First-principles data

a free-standing (110) film of 2 cation layers cut from tetragonal (P42/nmc) HfO2, indexed on a 3.6 × 3.6 × 5.2 Å cell, in-plane lattice relaxed, with areas as cut, bare, held to its symmetry; PBEsol on r2SCAN+rVV10 geometries (remark: not checked against measurements; the film left that phase as it relaxed, and what it became depends on the search); excess energy per surface area (mean of both faces, relative to the crystal) 2.213 J/m²; energy relative to the bulk monoclinic (P21/c) phase 1930.3 meV per cation; magnitude of the difference between its faces' vacuum levels 0.00 eV
freestanding (111)-oriented ZrO₂ thin film 5 cation layers thick, cut from the ferroelectric orthorhombic Pca2_1 phase, polar axis c, with 4 × (O replaced by NH) on each face per 46 Å² cell; one-shot HSE06 on r2SCAN+rVV10 orbitals and geometries (remark: not checked against measurements; includes the effect of the field from its faces' net charge); excess energy per surface area (mean of both faces, relative to the crystal and free NH3 and H2O at 0 K) 2.687 J/m²; energy relative to the bulk monoclinic (P21/c) phase and free NH3 and H2O at 0 K 829.7 meV per cation; energy change from the bare film (per O replaced by NH, taking up NH3 and giving off H2O, negative if favorable) 1.029 eV